Calculated properties

Within r²SCAN+U, Ni₃Na₂O₆ (C2/m, No. 12) is found to have a volume of 10 Å³ per atom.
Within r²SCAN, NaCdVO4 (Cmcm) is found to have a shear modulus of 35.8 GPa and a Young's modulus of 95 GPa.
PdGeF₈ (Imm2, No. 44) was studied in r²SCAN, where its formation energy equals -1.9 eV per atom.
Within r²SCAN+rVV10, Tc₂AcKO₆ (Fm3̄m, No. 225) is found to have a formation energy of -2.4 eV per atom.